DFT results

When a neutral Sc interstitial in Sc2Pt4AlSi3 (P-4m2) (40-atom cell, from the pure elements) is calculated with MS-PBEl (remark: doubtful: it includes the strain energy of another functional's geometry), the formation energy is 2.78 eV.
We ran rVV10 on a neutral S vacancy (next to 1 Pt and 2 Sn) in SnPt3S3Se5 (Pm) (24-atom cell, from the pure elements) and found that its formation energy is 1.61 eV.
We ran GGA-PBEsol on a neutral Ge vacancy defect (9-fold site) in monoclinic Ca3Pt2Ge3 (P21/m, #11) (32-atom cell, from the pure elements) and found that its formation energy is 1.95 eV.
We ran r²SCAN+rVV10 on neutral In on the Ti site (next to 4 Sn and 8 Ti) in tetragonal Ti5In2Sn (I4/mmm, #139) (40-atom cell, from the pure elements) and found that its formation energy is 0.24 eV.
When a neutral interstitial F atom in tetragonal TlCuSe (P4/nmm, #129) (24-atom cell, from the pure elements) is calculated with r²SCAN+rVV10, the formation energy is -3.23 eV.
We ran SevenNet-l3i5 (machine-learned potential) on a neutral Ti vacancy (site 1 of 2) in NaLaTi2O6 (R3) (40-atom cell, from the pure elements) and found that its formation energy is 14.28 eV.
When a neutral Mg vacancy in Mg2Zr2Ti (I4/mmm) (65-atom cell, from the pure elements) is calculated with r²SCAN+SOC (remark: doubtful: it includes the strain energy of another functional's geometry), the formation energy is 1.50 eV.
We ran r²SCAN+D3(BJ)-ATM on a neutral Si vacancy defect (site 1 of 4) in H-type La2Si2O7 (P-1, #2) (44-atom cell, from the pure elements) and found that its formation energy is 12.08 eV.
We ran HSE06 on a neutral P vacancy defect (site 2 of 3) in monoclinic Al6N2P3As (Cm, #8) (36-atom cell, from the pure elements) (remark: doubtful: it includes the strain energy of another functional's geometry) and found that its formation energy is 3.44 eV.
We ran PET-OMat-S (machine-learned potential) on a neutral interstitial N atom in cubic Ta3Ru (Pm-3n, #223) (32-atom cell, Ta-rich) and found that its formation energy is 0.09 eV.
When a neutral Zr-on-Sb antisite in Zr4AlC2Sb (P-6m2) (32-atom cell, from the pure elements) is calculated with r²SCAN+D3(BJ)-ATM+SOC (remark: doubtful: it includes the strain energy of another functional's geometry), the formation energy is 1.87 eV.
We ran r²SCAN+SOC on a neutral La vacancy defect (next to 4 Ge and 3 In) in orthorhombic La2InGe (Amm2, #38) (28-atom cell, from the pure elements) (remark: doubtful: it includes the strain energy of another functional's geometry) and found that its formation energy is 2.89 eV.
When neutral Pt on the Bi site (site 2 of 2) in tetragonal PtPd12Bi3 (P4/mmm, #123) (32-atom cell, from the pure elements) is calculated with PET-OMAD-S (machine-learned potential), the formation energy is 0.90 eV.
We ran r²SCAN on a neutral Cd vacancy defect (next to 3 O and 1 S) in trigonal Cd2OS (P3m1, #156) (36-atom cell, from the pure elements) and found that its formation energy is 3.93 eV.
When a neutral Cl self-interstitial in beta-TcCl3 (32-atom cell, Cl-rich) is calculated with r²SCAN+SOC (remark: doubtful: it includes the strain energy of another functional's geometry), the formation energy is 1.99 eV.
When a neutral Pb vacancy defect (site 2 of 4) in orthorhombic Pb6SeTe5 (Pmmm, #47) (24-atom cell, from the pure elements) is calculated with r²SCAN, the formation energy is 2.30 eV.
When a neutral B vacancy defect in orthorhombic MnCo3B2 (Fmm2, #42) (36-atom cell, from the pure elements) is calculated with r²SCAN (remark: doubtful), the formation energy is 1.53 eV.
We ran r²SCAN+D3(BJ) on neutral Cu on the Se site (site 1 of 3) in monoclinic Ba2ThCu2Se5 (C2/m, #12) (30-atom cell, from the pure elements) and found that its formation energy is 4.45 eV.
We ran HSE06 on a neutral Ni vacancy defect (5-fold site) in tetragonal Ca2Ni3CuGa4 (P-4m2, #115) (30-atom cell, from the pure elements) (remark: doubtful: it includes the strain energy of another functional's geometry) and found that its formation energy is 0.82 eV.
We ran PET-MAD-S 1.6 (machine-learned potential) on a neutral C interstitial in LaAg4Zn8 (C2/m) (26-atom cell, from the pure elements) and found that its formation energy is 1.60 eV.
When a neutral Au vacancy (site 3 of 5) in TaAu5 (Amm2) (36-atom cell, Ta-rich) is calculated with SG4 (remark: doubtful: it includes the strain energy of another functional's geometry), the formation energy is 0.92 eV.
We ran HSE06 on a neutral Ga vacancy defect (6-fold site) in monoclinic Mg2Ga3AlO8 (C2/m, #12) (28-atom cell, from the pure elements) (remark: doubtful: it includes the strain energy of another functional's geometry) and found that its formation energy is 10.08 eV.
When a neutral N interstitial in NbTi5Si6 (Immm) (24-atom cell, from the pure elements) is calculated with GAM (remark: doubtful: it includes the strain energy of another functional's geometry), the formation energy is 1.69 eV.
When neutral Co on the Pt site in rhombohedral Ir2CoPt (R3m, #160) (36-atom cell, from the pure elements) is calculated with HSE06 (remark: doubtful: it includes the strain energy of another functional's geometry), the formation energy is -0.56 eV.
When neutral vanadium on the Cr site in cubic VCr4Al (F-43m, #216) (24-atom cell, from the pure elements) is calculated with GGA-PBEsol, the formation energy is 0.06 eV.
When neutral Hg on the Zn site (site 1 of 4) in trigonal MgHgZn4S6 (P3m1, #156) (36-atom cell, from the pure elements) is calculated with SCAN+rVV10 (remark: doubtful: it includes the strain energy of another functional's geometry), the formation energy is 1.49 eV.
When a neutral O self-interstitial in cubic Ca6GeO8 (Fm-3m, #225) (30-atom cell, from the pure elements) is calculated with SCAN (remark: doubtful: it includes the strain energy of another functional's geometry), the formation energy is 0.36 eV.
We ran r²SCAN on a neutral Hf vacancy defect (16-fold site) in monoclinic Hf2RuSi2 (C2/m, #12) (30-atom cell, from the pure elements) and found that its formation energy is 3.86 eV.
When a neutral Sn-on-In antisite in MnIn2SnO6 (R-3) (30-atom cell, from the pure elements) is calculated with r²SCAN (remark: not the ground state), the formation energy is 1.36 eV.
When a neutral La vacancy defect (site 1 of 2) in tetragonal La2Pd2PAsO2 (P4mm, #99) (32-atom cell, from the pure elements) is calculated with optB86b-vdW (remark: doubtful: it includes the strain energy of another functional's geometry), the formation energy is 7.13 eV.
When a neutral H interstitial in RbNaTa2O6 (P4/mmm) (30-atom cell, from the pure elements) is calculated with GGA-PBEsol, the formation energy is 0.81 eV.
We ran GGA-PBEsol on a neutral Cu vacancy defect in tetragonal ZrNbCu2Si4 (P4mm, #99) (32-atom cell, from the pure elements) and found that its formation energy is 1.31 eV.